DFT results

[DFT (PBEsol)] BaTeSe2 (P4mm, no. 99): heat of formation = -1.07 eV per atom
[PET-OMat-S (machine-learned potential)] TaVW2C3 (R3m): heat of formation = -0.22 eV per atom
[AM05] LaAu2Li2 (I4/mmm, no. 139): heat of formation = -0.52 eV per atom
[DFT (PBEsol)] Ta2InSe2S2 (Cc, no. 9), Cc ordering, 71% unlike pairs: heat of formation = -0.91 eV per atom